DFT results

The (001) surface of cubic Zn$_{2}$Ti$_{3}$O [P4$_{1}$32] (film 6.7 angstroms in thickness) was studied in r2SCAN, where its surface energy per unit area equals 2.11 J/m^2.
Within HSE06, the (10-10) surface of rhombohedral Ru$_{4}$Zr$_{3}$Sc [R-3m] (film 6.6 angstroms in thickness) (remark: doubtful: it includes the strain energy of another functional's geometry) is found to have a surface energy per unit area of 2.69 J/m^2.